First-principles data

HSE predicts that the (210) surface of Ga4SbAs3 (P-43m) (ending in half a plane of SbAs over Ga, from the bulk band edges) has an electron affinity of 4.29 eV.